DFT results

We ran WC on Fe2 N1 Ni1 Zn1 in No. 123 and found that its net magnetic moment is 0.8 μB/atom.

When Mg1 Mn3 Ni3 Y5 in No. 44 is calculated with optPBE-vdW (remark: doubtful: it includes the strain energy of another functional's geometry), the formation energy is 0.0 eV/atom.

We ran rev-vdW-DF2 on Hf2 S4 Se2 Sn1 in No. 164 and found that its hole mass (harmonic mean over directions) is 0.569 m_e.

We ran GGA-PBEsol on Ca1 O8 P2 Pb1 in No. 15 and found that its formation energy is -2.2 eV/atom.

When In3PAsSb in Pm (-1.2% uniaxial strain along [100]) is calculated with SOGGA, the reflectance at 589 nm is 40.66 %, the refractive index at 589 nm is 3.870, the refractive index at 193 nm is 0.856 and the extinction coefficient at 193 nm is 2.202.

When Cd2 Pb1 in No. 225 is calculated with GGA-PBEsol, the density of states within about 0.2 eV of the Fermi level is 0.316 states/eV per atom, the mean Fermi velocity is 9.778 10⁵ m/s, the elastic constant C11 is 38.11 GPa, the elastic constant C12 is 42.18 GPa and the elastic constant C44 is -1.68 GPa.

We ran PET-OMat-S (machine-learned potential) on Cu1 Rh8 in No. 139 and found that its bulk modulus is 226 GPa.

We ran HSE on Ge1 O3 Ti1 in No. 38 and found that its calculated band gap is 3.0 eV.

We ran r²SCAN on Eu2 Se1 Sn1 Te2 in No. 44 and found that its largest spin moment on one atom is 6.560 μB.

We ran GGA-PBEsol on AsAlNSb in P3m1 and found that its density of states within about 0.2 eV of the Fermi level is 0.287 states/eV per atom.

When Ba2 Ni1 P2 in No. 139 (pressurized to 2 GPa) is calculated with HSE (remark: doubtful), the calculated band gap is 0.7 eV.

When Al1 F3 Nb1 in No. 221 is calculated with r²SCAN, the volume is 15 Å³/atom.

When AlB4As5 in Imm2 is calculated with GFN1-xTB (tight binding) (remark: doubtful), the hole mass (harmonic mean over directions) is 0.258 m_e.

When Al3 B2 Sb5 in No. 119 is calculated with r2SCAN+D3(BJ) (remark: doubtful: it includes the strain energy of another functional's geometry), the formation energy is 0.1 eV/atom.

We ran GGA-PBEsol on Al4 Co1 La1 in No. 63 and found that its formation energy is -0.5 eV/atom.

When WMo2S2Se4 in Cm (-2.4% biaxial strain in the (001) plane) is calculated with PET-OMAD-S+D3(BJ) (machine-learned potential), the volume is 17 Å³/atom.

When Ba1 Co2 Si1 in No. 194 is calculated with HSE, the net magnetic moment is 1.0 μB/atom.

We ran HSE06+D3 on ordered ZrSe1.5Te0.5 in No. 12 and found that its calculated band gap is 0.4 eV.

When Hf1 Nb1 Pb2 Se6 in No. 123 is calculated with optB86b-vdW, the volume is 27 Å³/atom.

We ran PBE0 on Cu1 S1 Sb1 Si1 in No. 160 and found that its onset of strong absorption (10 per μm) is 2.874 eV, its reflectance at 589 nm is 28.58 %, its refractive index at 589 nm is 3.298, its extinction coefficient at 589 nm is 0.000, its refractive index at 193 nm is 2.017 and its extinction coefficient at 193 nm is 1.866.

We ran HSE on Al1 F6 Tl1 in No. 148 and found that its lowest optical phonon at the zone centre (negative if imaginary) is 111.3 cm⁻¹.

When Cu1 O6 V2 in No. 2 (-2% axial strain in the [001] direction) is calculated with r²SCAN (remark: doubtful), the hole mass (harmonic mean over directions) is 2.702 m_e.

When Cl2 I1 Li1 in No. 194 (pressurized to 2 GPa) is calculated with r²SCAN, the calculated smallest direct gap is 0.761 eV.

When Cr2PdTe6 in P-31m (at 2 GPa) is calculated with OFR2, the volume is 24 Å³/atom.

When SiTe2 in I4/mcm is calculated with HSE06+D3, the mean electron effective mass is 0.41 m_e.

We ran GGA-PBEsol on a 2D slab of Pt1 Se2 Te2 V1 and found that its calculated band gap is 0.0 eV.

We ran MACE-MPA-0 (machine-learned potential) on NiCu4S5 in I-4 and found that its lowest optical phonon at the zone centre (negative if imaginary) is 82.55 cm⁻¹.

We ran HSE03 on Ag1 B1 C4 P4 in No. 215 and found that its onset of strong absorption (10 per μm) is 3.925 eV, its reflectance at 589 nm is 12.98 %, its refractive index at 589 nm is 2.126, its extinction coefficient at 589 nm is 0.000, its refractive index at 193 nm is 1.010 and its extinction coefficient at 193 nm is 1.357.

When NbMnPd6 in P4/mmm (at 10 GPa) is calculated with r²SCAN, the net magnetic moment is 0.6 μB/atom.

We ran r²SCAN on B3 In1 N1 P3 in No. 6 (pressurized to 6 GPa) and found that its longest distance from N to its first shell of neighbours is 1.504 Å and its change in volume is -5.569 %.

When MgFe2B2 in I4/mmm is calculated with TM (remark: not the ground state), the net magnetic moment is 0.5 μB/atom.

When Au1 Pt1 in No. 166 is calculated with TPSS, the density of states within about 0.2 eV of the Fermi level is 0.595 states/eV per atom and the mean Fermi velocity is 6.389 10⁵ m/s.